DFT results

1. LaNiBi (space group F-43m): r²SCAN shear modulus 40 GPa, Young's modulus 103 GPa
2. orthorhombic YCoC (space group Pmmm): r²SCAN shear modulus 66 GPa, Young's modulus 170 GPa
3. monoclinic W3Si2O12 (space group C2/c): r2SCAN+U shear modulus 38 GPa, Young's modulus 100 GPa
4. Cr3O4 (space group I41/amd): r2SCAN+U shear modulus 72 GPa, Young's modulus 190 GPa